Hf on Al's site in ScAl7N8 (Cm) (an ordered alloy, on the 2a site with 4 N neighbours at a mean 1.91 Å) was studied in r2SCAN with HSE06 band edges (remark: a further charge may be stable; this method missed its lab check), where its highest stable charge equals 1 e and its lowest stable charge equals 0.00 e. Within DFT (LDA), orthorhombic Pbca (antipolar) HfO$_2$ doped with W at a 6.25% cation-site fraction, charge balanced by cation vacancies at a 3.12% cation-site fraction (cell and ions relaxed to zero stress, single Hf$_{29}$W$_2$O$_{64}$ SQS cell) (remark: not checked against measurements) is found to have an energy relative to the polar Pca21 phase of -13.3 meV per formula unit. the antipolar Pbca phase of HfO$_2$ with Mg substituted on 3.12% of the cation sites and 1.56% of the O sites vacant for charge compensation (on a (111) polar-phase template at -3% epitaxial strain, in its own energetically favored orientation, one Hf$_{31}$MgO$_{63}$ quasirandom configuration) was studied in DFT-PBEsol (remark: not checked against measurements), where its energy relative to the polar Pca21 film equals -23.3 meV per formula unit. An O atom (bonded to 2 In and 1 Ga; 3.68 Å from the defect) at interstitial H (charge +1; as a hydroxyl; nearest metals In at 2.7 Å, In at 2.7 Å, In at 2.7 Å, Ga at 3.0 Å and In at 3.3 Å) in amorphous InGaO_x (In/Ga = 1/1) was studied in DFT-r2SCAN (remark: such values missed their lab check; a learned potential made the glass), where its quadrupole coupling C_Q of ¹⁷O equals 4.39 MHz and its field-gradient asymmetry η equals 0.37. An O vacancy (charge +1; the missing O was bonded to 3 Ga; nearest metals Ga at 1.9 Å, Ga at 2.1 Å, Ga at 2.2 Å, Zn at 2.9 Å and Ga at 3.0 Å) in amorphous GaZnO_x (Ga/Zn = 5/1) was studied in LAK on r2SCAN geometries (remark: not checked against measurements; a learned potential made the glass; it may ionize in a larger cell; this form is never the stable one in HSE06), where its standard deviation of the whole ESR pattern from In, Ga and H hyperfine splittings equals 76.7 mT, its standard deviation of the whole ESR pattern from In, Ga and H hyperfine splittings (without the nucleus that adds most) equals 13.6 mT and its participation ratio of the spin (as a share of a cell of about 170 atoms) equals 0.058. An O atom (bonded to 3 In and 1 Ga; 2.76 Å from the defect) at an O vacancy holding one H (charge -1; as H on metal; the missing O was bonded to 3 In and 1 Zn; nearest metals In at 1.9 Å, In at 2.2 Å, In at 2.2 Å, In at 2.4 Å and Zn at 2.9 Å) in amorphous In-Ga-Zn-O (In:Ga:Zn = 4:2:3) was studied in DFT-r2SCAN (remark: not checked against measurements; a learned potential made the glass; it may ionize in a larger cell; metals trap two of the electrons, and in HSE06 such forms are almost never as stable as charge +1; without the cell's charged background, about 0.2 eV higher per unit of positive charge; with the core hole its sign may differ), where its initial-state O 1s binding-energy shift (relative to its element's mean in the defect-free film) equals 0.35 eV and its initial-state O 1s binding-energy shift (relative to the same atom without the defect) equals 0.23 eV. Si on Sb's site in zinc-blende InSb (F-43m) was studied in r2SCAN+rVV10 with HSE06 band edges + a hydrogenic model with r2SCAN's band mass (remark: an unsure finite-size correction; spin-orbit coupling matters here, and is left out; this method missed its lab check), where its transition level above valence band (0/-1) equals 0.02 eV and its transition level below conduction band (0/-1) equals 0.34 eV. A Hf atom (in C7H12HfNO2; bonded to 2 O, N and 5 C, and to O of the surface) of the adsorbed product of the step O-Hf(C5H5)(NMe2)2* + H2O2 → O-Hf(C5H5)(NMe2)(OOH)* + HNMe2 (earlier: HfCp(NMe2)3 binds at O-H and loses NMe2 as HNMe2) on α-cristobalite SiO2(101) with 4.9 single silanols per nm² (coverage 0.61 per nm²) was studied in PBEsol ΔSCF on r2SCAN+rVV10 geometries (remark: not checked against measurements; the product may have lower forms; less sure for a transition metal in a compound), where its core-level Hf 4f7/2 binding-energy shift (relative to Hf bonded to 3 N and 5 C in gaseous HfCp(NMe2)3) equals 0.93 eV.